Relaxed structures from a DFT study of Si on Ga's site at the P core of the Lomer edge dislocation in GaP (F-43m)

They can include metastable forms and reference structures, such as a clean host or a free molecule. Learned potentials proposed many of the starting structures, and made any amorphous part.

The defect in the dipole's cell (Ga279P280Si, charge +1), relaxed in r2SCAN:
560
Lattice="19.1433 -19.3605 -1.9294 19.1434 19.3605 1.9258 0 0 15.4207" pbc="T T T"
P 29.351 -4.605 -0.064
Ga 19.164 -17.304 -0.002
P 17.358 -15.875 -0.005
P 21.179 -15.923 -0.002
Ga 19.651 -11.775 -0.003
Ga 23.486 -11.81 -0.002
Ga 15.906 -11.668 -0.001
Ga 12.145 -11.502 -0.001
P 25.489 -10.46 -0.002
P 21.589 -10.391 -0.002
P 10.207 -10.252 -0.001
P 14.077 -10.258 -0.002
P 17.819 -10.336 -0.002
Ga 8.296 -6.411 -0.001
Ga 12.118 -6.411 -0.001
Ga 15.869 -6.309 -0.002
Ga 19.587 -6.223 -0.002
Ga 23.436 -6.217 -0.002
Ga 27.349 -6.133 -0.022
Ga 31.353 -6.134 -0.021
P 10.207 -5.157 -0.001
P 6.459 -5.022 -0.001
P 13.955 -5.022 -0.001
P 17.657 -4.84 -0.002
P 21.467 -4.829 -0.001
P 25.347 -4.773 0.004
P 33.354 -4.773 0.004
Ga 8.996 -1.187 -0.001
Ga 11.418 -1.187 -0.001
Ga 5.321 -0.792 0
Ga 15.093 -0.792 -0.002
Ga 1.463 -0.717 0
Ga 18.951 -0.717 -0.002
Ga 22.839 -0.673 -0.001
Ga 35.862 -0.672 -0.002
Ga 26.821 -0.581 0.014
Ga 31.88 -0.58 0.014
P 18.787 -18.649 1.926
Ga 21.392 -14.555 1.925
Ga 17.579 -14.51 1.924
P 23.403 -13.203 1.926
P 19.539 -13.143 1.925
P 15.836 -12.994 1.926
Ga 10.207 -8.96 1.927
Ga 14.066 -8.965 1.926
Ga 17.82 -8.997 1.926
Ga 21.592 -9.002 1.925
Ga 25.481 -9.023 1.92
P 8.273 -7.702 1.927
P 12.141 -7.701 1.926
P 15.946 -7.624 1.926
P 19.688 -7.591 1.925
P 23.527 -7.615 1.926
P 27.424 -7.551 1.918
Ga 10.207 -3.878 1.927
Ga 6.578 -3.714 1.927
Ga 13.836 -3.714 1.926
Ga 17.463 -3.483 1.926
Ga 21.281 -3.454 1.927
Ga 25.214 -3.372 1.933
Ga 33.487 -3.372 1.933
Ga 29.35 -3.185 1.925
P 8.45 -2.425 1.926
P 11.963 -2.425 1.927
P 4.917 -2.128 1.928
P 15.497 -2.128 1.926
P 19.285 -2.066 1.926
P 23.143 -2.034 1.927
P 35.558 -2.034 1.926
P 27.152 -1.93 1.936
P 31.548 -1.93 1.936
Ga 7.854 1.829 1.927
Ga 12.559 1.83 1.926
Ga 3.881 2.01 1.927
Ga 16.533 2.01 1.925
Ga 20.393 2.056 1.925
Ga 24.185 2.112 1.923
Ga 34.517 2.113 1.922
Ga 27.7 2.58 1.931
Ga 31.003 2.581 1.931
P 10.207 2.983 1.927
P 5.985 3.329 1.927
P 14.429 3.328 1.926
P 18.379 3.437 1.926
P 22.2 3.485 1.923
P 25.758 3.772 1.924
P 32.944 3.773 1.924
P 29.351 4.123 1.924
Ga 8.265 7.409 1.927
Ga 12.149 7.409 1.926
Ga 16.071 7.55 1.927
Ga 19.908 7.585 1.925
Ga 23.652 7.692 1.925
Ga 27.412 7.858 1.925
P 10.207 8.879 1.928
P 14.068 8.9 1.927
P 17.969 8.968 1.926
P 21.739 9.024 1.925
P 25.481 9.102 1.925
Ga 16.122 13.143 1.927
Ga 19.97 13.137 1.926
Ga 23.688 13.052 1.925
P 18.091 14.532 1.927
P 21.9 14.52 1.926
P 29.35 -4.651 3.837
Ga 14.077 10.337 3.849
P 12.134 11.81 3.848
Ga 19.169 -17.302 3.854
P 17.364 -15.869 3.853
P 21.183 -15.921 3.854
Ga 19.651 -11.775 3.853
Ga 23.491 -11.805 3.852
Ga 15.907 -11.669 3.854
Ga 12.145 -11.504 3.854
P 25.493 -10.452 3.851
P 21.59 -10.391 3.853
P 10.207 -10.253 3.854
P 14.077 -10.259 3.853
P 17.819 -10.337 3.853
Ga 8.296 -6.412 3.854
Ga 12.118 -6.411 3.854
Ga 15.869 -6.309 3.854
Ga 19.587 -6.223 3.853
Ga 23.443 -6.21 3.854
Ga 27.375 -6.121 3.852
Ga 31.326 -6.121 3.852
P 10.207 -5.157 3.854
P 6.46 -5.022 3.854
P 13.954 -5.022 3.854
P 17.656 -4.84 3.853
P 21.465 -4.829 3.853
P 25.351 -4.771 3.854
P 33.35 -4.771 3.854
Ga 8.996 -1.188 3.854
Ga 11.417 -1.188 3.854
Ga 5.324 -0.791 3.855
Ga 15.089 -0.791 3.854
Ga 1.47 -0.715 3.856
Ga 18.944 -0.715 3.854
Ga 22.827 -0.669 3.855
Ga 35.874 -0.669 3.854
Ga 26.777 -0.565 3.861
Ga 31.924 -0.565 3.861
P 7.424 0.515 3.855
P 12.989 0.516 3.854
P 3.518 0.665 3.856
P 16.896 0.665 3.853
P 20.77 0.711 3.853
P 24.657 0.782 3.854
P 34.045 0.783 3.853
P 28.232 1.296 3.854
P 30.471 1.298 3.854
Ga 10.207 4.448 3.854
Ga 6.148 4.712 3.854
Ga 14.266 4.711 3.854
Ga 18.165 4.805 3.853
Ga 21.979 4.849 3.851
Ga 25.659 5.096 3.853
Ga 33.043 5.097 3.852
Ga 29.351 5.372 3.852
P 8.246 5.968 3.855
P 12.168 5.968 3.855
P 16.154 6.157 3.854
P 20.019 6.217 3.853
P 23.722 6.366 3.852
P 27.417 6.573 3.852
P 31.284 6.574 3.851
Ga 10.207 10.326 3.85
Ga 17.966 10.357 3.854
Ga 21.737 10.363 3.853
Ga 25.491 10.395 3.853
P 16.031 11.746 3.855
P 23.611 11.736 3.853
P 19.869 11.769 3.853
Ga 18.276 15.907 3.856
Ga 22.094 15.877 3.854
P 20.273 17.295 3.854
P 18.787 -18.649 5.781
Ga 21.394 -14.553 5.781
Ga 17.579 -14.51 5.783
P 23.405 -13.2 5.781
P 19.54 -13.142 5.782
P 15.836 -12.993 5.782
Ga 10.207 -8.961 5.781
Ga 14.066 -8.965 5.781
Ga 17.82 -8.997 5.781
Ga 21.593 -9.001 5.78
Ga 25.482 -9.023 5.78
Ga 29.351 -9.031 5.78
P 8.273 -7.702 5.782
P 12.141 -7.702 5.781
P 15.946 -7.624 5.781
P 19.687 -7.591 5.781
P 23.527 -7.614 5.78
P 27.418 -7.558 5.78
Ga 10.207 -3.878 5.782
Ga 6.578 -3.714 5.782
Ga 13.836 -3.714 5.782
Ga 17.462 -3.483 5.781
Ga 21.28 -3.453 5.78
Ga 25.216 -3.37 5.78
Ga 33.486 -3.37 5.78
Ga 29.351 -3.214 5.78
P 8.451 -2.425 5.781
P 11.963 -2.426 5.782
P 4.918 -2.128 5.783
P 15.495 -2.128 5.781
P 19.282 -2.066 5.781
P 23.14 -2.034 5.78
P 35.56 -2.034 5.779
P 27.149 -1.928 5.78
P 31.552 -1.927 5.78
Ga 7.857 1.831 5.782
Ga 12.557 1.831 5.782
Ga 3.884 2.012 5.783
Ga 16.53 2.012 5.781
Ga 20.389 2.058 5.781
Ga 24.174 2.121 5.78
Ga 34.528 2.122 5.779
Ga 27.7 2.581 5.78
Ga 31.002 2.582 5.78
P 10.207 2.985 5.782
P 5.987 3.33 5.783
P 14.426 3.33 5.782
P 18.375 3.439 5.782
P 22.194 3.49 5.781
P 25.757 3.772 5.78
P 32.945 3.773 5.78
P 29.351 4.124 5.78
Ga 8.267 7.415 5.781
Ga 12.147 7.415 5.781
Ga 16.067 7.555 5.78
Ga 19.907 7.585 5.781
Ga 23.651 7.691 5.78
Ga 27.412 7.856 5.78
P 10.207 8.886 5.781
P 14.065 8.908 5.78
P 17.968 8.969 5.782
P 21.739 9.024 5.78
P 25.481 9.101 5.78
Ga 19.97 13.137 5.781
Ga 23.689 13.051 5.78
Ga 16.115 13.15 5.783
P 18.092 14.532 5.782
P 21.901 14.52 5.781
Ga 19.165 -17.304 7.709
P 17.358 -15.874 7.711
P 21.18 -15.922 7.708
Ga 19.652 -11.774 7.709
Ga 23.491 -11.805 7.709
Ga 15.907 -11.668 7.709
Ga 12.146 -11.502 7.709
P 25.493 -10.452 7.71
P 21.59 -10.39 7.708
P 10.207 -10.252 7.709
P 14.077 -10.258 7.709
P 17.819 -10.336 7.709
Ga 8.296 -6.412 7.709
Ga 12.118 -6.411 7.709
Ga 15.869 -6.309 7.709
Ga 19.587 -6.223 7.708
Ga 23.443 -6.21 7.706
Ga 27.376 -6.121 7.708
Ga 31.326 -6.121 7.708
P 10.207 -5.157 7.709
P 6.46 -5.022 7.71
P 13.954 -5.022 7.709
P 17.656 -4.84 7.708
P 21.465 -4.829 7.707
P 25.351 -4.771 7.705
P 33.35 -4.772 7.705
P 29.351 -4.651 7.722
Ga 8.996 -1.188 7.709
Ga 11.418 -1.188 7.709
Ga 5.324 -0.791 7.71
Ga 15.089 -0.791 7.708
Ga 1.47 -0.715 7.71
Ga 18.944 -0.715 7.708
Ga 22.827 -0.669 7.706
Ga 35.875 -0.669 7.705
Ga 26.777 -0.565 7.699
Ga 31.924 -0.565 7.699
P 7.424 0.515 7.71
P 12.989 0.515 7.709
P 3.518 0.665 7.71
P 16.896 0.665 7.708
P 20.77 0.711 7.708
P 24.656 0.783 7.707
P 34.045 0.783 7.705
P 28.231 1.297 7.706
P 30.471 1.297 7.706
Ga 10.207 4.451 7.71
Ga 6.149 4.714 7.71
Ga 14.265 4.714 7.709
Ga 18.164 4.807 7.709
Ga 21.979 4.85 7.71
Ga 25.658 5.096 7.707
Ga 33.043 5.097 7.707
Ga 29.351 5.372 7.708
P 8.247 5.972 7.71
P 12.167 5.972 7.71
P 16.152 6.16 7.709
P 20.018 6.218 7.71
P 23.722 6.366 7.708
P 27.417 6.574 7.708
P 31.284 6.574 7.708
Ga 14.076 10.338 7.709
Ga 17.965 10.359 7.709
Ga 21.738 10.363 7.708
Ga 25.491 10.395 7.708
P 16.031 11.746 7.709
P 23.612 11.736 7.708
P 12.14 11.803 7.709
P 19.87 11.769 7.708
Ga 18.278 15.907 7.709
Ga 22.095 15.877 7.709
P 20.275 17.295 7.709
P 18.778 -18.652 9.636
Ga 21.391 -14.556 9.636
Ga 17.578 -14.511 9.636
P 23.402 -13.204 9.635
P 19.538 -13.143 9.636
P 15.836 -12.993 9.636
Ga 10.207 -8.96 9.637
Ga 14.067 -8.964 9.636
Ga 17.82 -8.996 9.636
Ga 21.592 -9.002 9.635
Ga 25.481 -9.023 9.64
P 8.273 -7.701 9.637
P 12.141 -7.701 9.637
P 15.946 -7.623 9.636
P 19.688 -7.591 9.636
P 23.527 -7.614 9.634
P 27.424 -7.551 9.642
Ga 10.207 -3.878 9.637
Ga 6.578 -3.714 9.637
Ga 13.836 -3.714 9.637
Ga 17.463 -3.483 9.635
Ga 21.281 -3.454 9.633
Ga 25.214 -3.372 9.627
Ga 33.488 -3.372 9.626
Ga 29.351 -3.185 9.634
P 8.45 -2.425 9.637
P 11.963 -2.426 9.637
P 4.917 -2.128 9.637
P 15.496 -2.128 9.636
P 19.285 -2.066 9.635
P 23.143 -2.034 9.633
P 35.558 -2.034 9.632
P 27.153 -1.93 9.624
P 31.549 -1.93 9.624
Ga 7.855 1.83 9.637
Ga 12.559 1.83 9.637
Ga 3.882 2.011 9.638
Ga 16.533 2.011 9.636
Ga 20.393 2.057 9.636
Ga 24.184 2.113 9.638
Ga 34.518 2.113 9.637
Ga 27.7 2.581 9.629
Ga 31.003 2.581 9.629
P 10.207 2.985 9.637
P 5.986 3.33 9.637
P 14.428 3.329 9.636
P 18.378 3.438 9.636
P 22.2 3.485 9.638
P 25.757 3.772 9.636
P 32.944 3.773 9.636
P 29.351 4.123 9.636
Ga 8.267 7.415 9.638
Ga 12.147 7.415 9.638
Ga 16.067 7.555 9.638
Ga 19.906 7.586 9.637
Ga 23.651 7.692 9.635
Ga 27.412 7.858 9.635
P 10.207 8.887 9.638
P 14.064 8.908 9.639
P 17.968 8.97 9.637
P 21.739 9.024 9.636
P 25.481 9.102 9.636
Ga 19.97 13.137 9.636
Ga 23.689 13.051 9.635
Ga 16.115 13.15 9.635
P 18.092 14.532 9.636
P 21.901 14.52 9.636
Ga 26.821 -0.581 11.545
Ga 31.88 -0.58 11.545
Ga 19.163 -17.305 11.564
P 17.356 -15.875 11.563
P 21.177 -15.923 11.563
Ga 19.65 -11.775 11.563
Ga 23.486 -11.81 11.562
Ga 15.906 -11.668 11.564
Ga 12.145 -11.502 11.564
P 25.489 -10.46 11.562
P 21.589 -10.391 11.563
P 10.207 -10.251 11.564
P 14.077 -10.258 11.564
P 17.819 -10.336 11.564
Ga 8.296 -6.411 11.565
Ga 12.118 -6.411 11.564
Ga 15.869 -6.308 11.564
Ga 19.587 -6.223 11.563
Ga 23.436 -6.217 11.562
Ga 27.349 -6.133 11.582
Ga 31.352 -6.133 11.581
P 10.207 -5.157 11.565
P 6.459 -5.022 11.565
P 13.955 -5.021 11.564
P 17.657 -4.84 11.563
P 21.467 -4.828 11.562
P 25.347 -4.773 11.556
P 33.354 -4.773 11.556
P 29.351 -4.605 11.624
Ga 8.996 -1.187 11.564
Ga 11.418 -1.187 11.565
Ga 5.321 -0.792 11.565
Ga 15.092 -0.791 11.564
Ga 1.464 -0.717 11.565
Ga 18.95 -0.717 11.563
Ga 22.839 -0.673 11.561
Ga 35.862 -0.672 11.56
P 7.422 0.515 11.564
P 12.992 0.515 11.564
P 3.513 0.664 11.565
P 16.9 0.664 11.563
P 20.779 0.708 11.563
P 24.678 0.768 11.57
P 34.023 0.769 11.568
P 28.233 1.303 11.564
P 30.469 1.304 11.564
Ga 10.207 4.448 11.565
Ga 6.147 4.712 11.565
Ga 14.267 4.711 11.564
Ga 18.166 4.805 11.563
Ga 21.981 4.849 11.564
Ga 25.659 5.097 11.562
Ga 33.042 5.098 11.562
Ga 29.351 5.373 11.562
P 8.246 5.968 11.564
P 12.168 5.968 11.564
P 16.155 6.156 11.563
P 20.02 6.217 11.564
P 23.722 6.367 11.563
P 27.418 6.575 11.563
P 31.284 6.575 11.563
Ga 10.207 10.326 11.568
Ga 14.077 10.337 11.569
Ga 17.966 10.358 11.564
Ga 21.737 10.364 11.563
Ga 25.491 10.395 11.563
P 16.031 11.746 11.563
P 23.611 11.737 11.563
P 12.134 11.81 11.571
P 19.869 11.769 11.564
Ga 18.277 15.906 11.562
Ga 22.094 15.877 11.563
P 20.273 17.295 11.563
P 18.778 -18.652 13.491
Ga 21.391 -14.556 13.491
Ga 17.577 -14.511 13.49
P 23.402 -13.204 13.49
P 19.538 -13.143 13.49
P 15.836 -12.993 13.492
Ga 10.207 -8.96 13.492
Ga 14.066 -8.965 13.492
Ga 17.82 -8.997 13.491
Ga 21.59 -9.004 13.491
Ga 25.47 -9.038 13.49
P 8.273 -7.701 13.492
P 12.141 -7.701 13.492
P 15.946 -7.624 13.492
P 19.687 -7.591 13.491
P 23.525 -7.617 13.49
P 27.413 -7.575 13.49
Ga 10.207 -3.878 13.492
Ga 6.576 -3.714 13.492
Ga 13.838 -3.714 13.492
Ga 17.469 -3.484 13.491
Ga 21.294 -3.457 13.491
Ga 25.228 -3.402 13.49
Ga 33.474 -3.402 13.49
Si 29.351 -3.232 13.491
P 8.449 -2.425 13.492
P 11.964 -2.425 13.492
P 4.913 -2.129 13.493
P 15.5 -2.128 13.491
P 19.294 -2.067 13.491
P 23.166 -2.036 13.49
P 27.241 -1.978 13.49
P 31.461 -1.977 13.49
P 35.535 -2.036 13.49
Ga 7.853 1.829 13.492
Ga 12.56 1.829 13.492
Ga 3.88 2.01 13.493
Ga 16.535 2.01 13.491
Ga 20.395 2.055 13.491
Ga 24.185 2.112 13.491
Ga 34.516 2.112 13.489
Ga 27.699 2.584 13.491
Ga 31.003 2.585 13.49
P 10.207 2.983 13.492
P 5.984 3.328 13.492
P 14.43 3.328 13.491
P 18.38 3.437 13.491
P 22.202 3.485 13.491
P 25.756 3.774 13.49
P 32.945 3.775 13.49
P 29.351 4.125 13.49
Ga 8.265 7.409 13.492
Ga 12.149 7.409 13.492
Ga 16.071 7.55 13.491
Ga 19.908 7.585 13.491
Ga 23.652 7.692 13.491
Ga 27.413 7.858 13.491
P 10.207 8.879 13.491
P 14.068 8.9 13.491
P 17.969 8.968 13.491
P 21.739 9.024 13.491
P 25.481 9.102 13.491
Ga 16.122 13.143 13.491
Ga 19.97 13.137 13.491
Ga 23.688 13.052 13.491
P 18.091 14.532 13.49
P 21.9 14.52 13.491
P 7.421 0.514 15.42
P 12.992 0.514 15.419
P 3.513 0.663 15.421
P 16.9 0.664 15.418
P 20.779 0.708 15.418
P 24.679 0.768 15.412
P 34.023 0.768 15.41
P 28.233 1.303 15.417
P 30.469 1.304 15.417
Ga 10.207 4.446 15.42
Ga 6.147 4.71 15.42
Ga 14.268 4.71 15.419
Ga 18.167 4.804 15.419
Ga 21.981 4.849 15.418
Ga 25.66 5.097 15.418
Ga 33.042 5.098 15.418
Ga 29.351 5.373 15.418
P 8.245 5.966 15.42
P 12.169 5.966 15.419
P 16.156 6.156 15.419
P 20.02 6.217 15.418
P 23.722 6.367 15.418
P 27.418 6.575 15.418
P 31.284 6.575 15.417
Ga 10.207 10.312 15.42
Ga 14.087 10.323 15.419
Ga 17.968 10.356 15.419
Ga 21.738 10.363 15.418
Ga 25.491 10.395 15.418
P 16.032 11.744 15.419
P 23.612 11.737 15.418
P 12.144 11.786 15.42
P 19.87 11.769 15.419
Ga 18.263 15.903 15.419
Ga 22.088 15.876 15.419
P 20.263 17.293 15.419
